1. ordered Rb<sub>0.5</sub>K<sub>1.5</sub>Po in P-4m2: r²SCAN mean electronic relative permittivity 3.560, long-wavelength refractive index (mean over directions) 1.887
2. Sr4SbPBr2 in I-4m2: GGA-PBEsol (remark: doubtful) mean electronic relative permittivity 6.648, long-wavelength refractive index (mean over directions) 2.578
3. Cs<sub>2</sub>TiIBr<sub>4</sub>Cl in I4mm: r²SCAN mean electronic relative permittivity 3.639, long-wavelength refractive index (mean over directions) 1.908
4. Ba<sub>2</sub>CaSrNb<sub>2</sub>O<sub>9</sub> in P-3m1: r²SCAN mean electronic relative permittivity 4.161, long-wavelength refractive index (mean over directions) 2.040, birefringence (extraordinary less ordinary index) -0.089
5. ordered FrRb<sub>3</sub>Te<sub>0.5</sub>Se<sub>1.5</sub> in Fmm2: r²SCAN mean electronic relative permittivity 3.265, long-wavelength refractive index (mean over directions) 1.807
6. HgTl<sub>2</sub>ClF in I-4m2: r²SCAN mean electronic relative permittivity 4.493, long-wavelength refractive index (mean over directions) 2.120
7. Li<sub>2</sub>LaAlTe<sub>4</sub> in P2/m: r2SCAN+D3(BJ) (remark: doubtful) mean electronic relative permittivity 8.923, long-wavelength refractive index (mean over directions) 2.987
8. CaSr2As2 in P-3m1: GGA-PBEsol (remark: doubtful) mean electronic relative permittivity 9.507, long-wavelength refractive index (mean over directions) 3.083
9. NaHgBiBr<sub>3</sub>Cl<sub>3</sub> in P1: r2SCAN+D4 mean electronic relative permittivity 3.365, long-wavelength refractive index (mean over directions) 1.835
10. K<sub>2</sub>CdSnS<sub>4</sub> in I-42m, at 1.5 GPa: r2SCAN+D3(BJ)-ATM mean electronic relative permittivity 4.668, long-wavelength refractive index (mean over directions) 2.160, birefringence (extraordinary less ordinary index) 0.274
11. K<sub>3</sub>H<sub>2</sub>F in Immm: LDA mean electronic relative permittivity 2.586, long-wavelength refractive index (mean over directions) 1.608
12. ZnBiS<sub>2</sub>Cl in C2/m: r²SCAN mean electronic relative permittivity 7.718, long-wavelength refractive index (mean over directions) 2.778
13. Fr<sub>2</sub>LuAgI<sub>6</sub> in Fm-3m: r²SCAN mean electronic relative permittivity 4.010, long-wavelength refractive index (mean over directions) 2.002, birefringence (extraordinary less ordinary index) 0.000
14. CsRbHfBr6 in I-4: r²SCAN (remark: doubtful) mean electronic relative permittivity 3.148, long-wavelength refractive index (mean over directions) 1.774
15. SrPb3S4 in Cmmm: r²SCAN (remark: doubtful) mean electronic relative permittivity 9.870, long-wavelength refractive index (mean over directions) 3.142
16. LuZnPO in R-3m, -2.4% uniaxial strain along [1-100]: r²SCAN (remark: doubtful) mean electronic relative permittivity 7.799, long-wavelength refractive index (mean over directions) 2.793